Computed values

When TiTa8W2 (space group C2/m) is calculated with DFT (r2SCAN), the elastic tensor component C11 is 312 GPa, the elastic tensor component C12 is 167 GPa, the elastic tensor component C13 is 148 GPa, the elastic tensor component C22 is 310 GPa, the elastic tensor component C23 is 146 GPa and the elastic tensor component C33 is 314 GPa.

When LaAuSi2 (space group Cmcm) is calculated with DFT (r2SCAN), the plasma energy ħω_p is 3.51 eV, the vF,rms is 5.73 ×10⁵ m/s, the product of electrical resistivity ρ and carrier mean free path λ is 24.9 ×10⁻¹⁶ Ω m², the minimum plasma energy ħω_p is 2.66 eV, the max. plasma freq. is 3.88 eV and the ρ × λ (best axis) is 20.3 ×10⁻¹⁶ Ω m².

When K2AuBi (space group Cmcm) is calculated with r2SCAN+rVV10 shifted to the HSE06 gap, the long-wavelength refractive index is 2.96, the electronic part of the relative permittivity (εel) is 8.74, the optical constant n at 589 nm is 4.57, the long-wavelength birefringence is 0.817, the birefringence at a wavelength of 589 nm is 2.432 and the photon energy at which the direct absorption coefficient reaches 1 μm⁻¹ is 1.80 eV.

We ran DFT (r2SCAN) on LaAu3In (space group Cmcm) and found that its mean net atomic charge of La from Bader analysis is 1.70 e, its mean net atomic charge of Au from Bader analysis is -0.81 e and its mean net atomic charge of In from Bader analysis is 0.74 e.